First-principles data

Compound	System	Method	Remark	Common logarithm of the reaction probability per surface collision from the gas phase at 300 °C, layer blocking not included
reaction Al(CH3)3* → Al(CH3)2* + CH3* on Rh(111) precovered with 1.3 hfac per nm²	1.57 nm² cell, hfac: hexafluoroacetylacetonate	harmonic transition-state theory on RPBE//rev-vdW-DF2	may be too fast, as any rise to the separated fragments isn't counted	-0.6
CH3OH* → CH3O* + H* on acac-precovered Ru(0001) (2.5 acac/nm²)	1.59 nm² cell, acac: acetylacetonate	harmonic transition-state theory on optB88-vdW//rev-vdW-DF2	the same calculation in rev-vdW-DF2 missed its lab check on clean surfaces' barriers; any barrier to entering the layer is left out	-1.2
(CH3)2NNH2* dissociation into N(CH3)2* and NH2* on Cl-precovered Ir(111) (7.8 Cl/nm²)	surface cell area 1.03 nm²	harmonic transition-state theory on optB88-vdW//rev-vdW-DF2	the same calculation in rev-vdW-DF2 missed its lab check on clean surfaces' barriers; the barrier may be too high, as the path starts above the reactants' lowest state; the saddle has no imaginary mode on a rigid slab; the layer rearranges into a higher form than its reference, and a lower one may exist; the search may have missed a lower arrangement of the layer; any barrier to entering the layer is left out; may be too fast, as any rise to the separated fragments isn't counted	-6.7
the reaction Mo(CH2CHCH2)Cp(CO)2* → Mo(CH2CHCH2)(CO)2* + (Cp)* on Mo(110) precovered with 4.6 O per nm²	1.75 nm² cell	harmonic transition-state theory on RPBE//rev-vdW-DF2	the barrier may be too high, as the path starts above the reactants' lowest state; any barrier to entering the layer is left out; DFT didn't follow the whole path; may be too fast, as any rise to the separated fragments isn't counted	-11.8
dissociation of adsorbed Al(CH3)2Cl into adsorbed Al(CH3)Cl and CH3 on the Al/Ni-terminated NiAl(110) surface bearing 7.5 Cl atoms per nm²	surface cell area 0.94 nm²	harmonic transition-state theory on RPBE//rev-vdW-DF2	only an estimate, as no saddle converged; may be too fast, as any rise to the separated fragments isn't counted	-26.1